Computed values

r²SCAN ΔSCF on r²SCAN+rVV10 geometries predicts that a surface Zn atom (bonded to 3 O, and to N of the adsorbate; 1.2 Å below the adsorbate-free surface's top heavy atom) beside intact adsorbed SiMe3(NMe2) on hydroxylated wurtzite ZnO(0001) (5.6 bridging OH/nm²) (θ = 0.92 nm⁻²) (remark: its lab check passed, but had no case like this; the slab has an unscreened polarization field; the slab's own field lowers the top's lines by roughly 0.2 eV against the substrate's; its calibration, in a metal, may not carry over; a bond of the surface opens) has a BE(Zn 2p3/2) relative to E_vac of the surface prior to adsorption (single-line experimental calibration) of 1024.80 eV.